r2SCAN gives TiAl in P4/mmm (L1₀, equal biaxial tensile strain in (110), normal direction relaxed) (remark: past the first instability in r2SCAN) a volumetric strain under a biaxial strain of 18% of 28.9 %, a volumetric strain under a biaxial strain of 20% of 32.6 %, a volumetric strain under a biaxial strain of 22% of 36.4 %, a volumetric strain under a biaxial strain of 24% of 40.1 % and a volumetric strain under a biaxial strain of 26% of 43.5 %.